Simulation summary

CaMoO₃(010) in P2₁/c, top layer 2 O, then O, from the bulk band edges
functional: r²SCAN+U
ionisation energy: 4.06 eV

BaLa₂ZnS₅(101) in I4/mcm, top layer a half layer of S, then S and La, from the bulk band edges
functional: DFT-HSE06
ionisation energy: 6.20 eV

MgZnO2 in R-3m, (11-20) surface, ending in MgZnO2 over MgZnO2, from the bulk band edges
functional: DFT-HSE06
ionisation energy: 6.25 eV

Hf₂Ru₃Sb₂(011̄5) in R3m, top layer Hf, then Ru and Sb, from the bulk band edges
functional: DFT-HSE06
ionisation energy: 3.47 eV

BaCuO₂(110) in Cmcm, top layer Ba, then O, from the bulk band edges
functional: DFT-HSE06
ionisation energy: 3.77 eV

K3(CO3)F in R-3c, (10-14) surface, ending in K over O, from the bulk band edges
functional: DFT-HSE06
ionisation energy: 4.38 eV

MgZn₃O₄(100) in Pmn2₁, top layer Zn₂O₂, then MgZnO₂, from the bulk band edges
functional: DFT-r2SCAN
ionisation energy: 6.55 eV

KSm(SO4)2·H2O in P21/c, (110) surface, ending in O over KO and KH, from the bulk band edges
functional: DFT-r2SCAN
remark: 4f levels left out
ionisation energy: 7.40 eV

Y2As4O9 in P-1, (010) surface, ending in O over Y, from the bulk band edges
functional: DFT-HSE06
ionisation energy: 6.48 eV

MgCdSe₂(001) in P4̄m2, top layer a half layer of Cd, then Se, from the bulk band edges
functional: DFT-HSE06
ionisation energy: 6.36 eV

MgCdZn2Se4 in I-42m, (110) surface, ending in MgCdSe2 over Zn2Se2, from the bulk band edges
functional: r²SCAN+rVV10
ionisation energy: 5.96 eV

AgMg₂AlSe₄(001) in I4̄2m, top layer a half layer of Mg, then 2 Se, from the bulk band edges
functional: DFT-HSE06
ionisation energy: 7.53 eV

chalcopyrite CuGaS₂(101), top layer S, then Ga, S and Ga, from the bulk band edges
functional: DFT-HSE06
ionisation energy: 6.01 eV

Ba2ZnAsN in P21/m, (10-1) surface, ending in As over Ba, from the bulk band edges
functional: DFT-HSE06
ionisation energy: 3.29 eV

K2NiF4-type Ca₂GeO₄(110), top layer a half layer of O, then Ca₂GeO₂, from the bulk band edges
functional: DFT-HSE06
ionisation energy: 7.25 eV

alpha-La₂S₃(201), top layer a half layer of S, then S (out of LaS), a half layer of La, La (out of LaS), a half layer of S and S, from the bulk band edges
functional: r²SCAN+rVV10
ionisation energy: 5.27 eV

Ag₂Ga₂Te₃S(001) in C2, top layer Te, then Ga, from the bulk band edges
functional: DFT-HSE06
ionisation energy: 5.66 eV

Ca₂NbN₃(111̄) in C2/c, top layer a half layer of Ca₂N₂, then CaNb, from the bulk band edges
functional: DFT-r2SCAN
ionisation energy: 3.09 eV

Sn₇GeO₁₆(100) in Immm, top layer 4 O, then Sn₇GeO₈, from the bulk band edges
functional: DFT-r2SCAN
ionisation energy: 8.16 eV

La₆MoO₁₂(0001) in R3̄, top layer 3 O, then 3 O and 3 La, from the bulk band edges
functional: DFT-r2SCAN
ionisation energy: 5.70 eV

TeO2 in Ima2, (010) surface, ending in O over TeO2, from the bulk band edges
functional: DFT-HSE06
ionisation energy: 7.64 eV

KAs4O6(N3) in P6/mmm, (11-20) surface, ending in half a plane of O over KAs4O2N3, from the bulk band edges
functional: DFT-r2SCAN
ionisation energy: 5.02 eV

alpha-cristobalite GaPO₄(110), top layer GaO, then O, from the bulk band edges
functional: DFT-HSE06
ionisation energy: 10.04 eV

α-FeP₄(001) in P2₁/c, top layer a half layer of P, then P, 2 P and Fe, from the bulk band edges
functional: DFT-HSE06
ionisation energy: 5.89 eV